We ran DFT-r2SCAN on zirconium replacing yttrium in tetragonal ScSe4Y4 in I4/m (1 in 16) and found that its density of states N(E) averaged over approximately EF ± 0.4 eV is 0.621 states/eV per atom.
We ran DFT-r2SCAN on a neutral hafnium vacancy in tetragonal Hf2Pt9Ta in P4/mmm (24-atom cell) and found that its density of states N(E) averaged over approximately EF ± 0.4 eV is 0.380 states/eV per atom.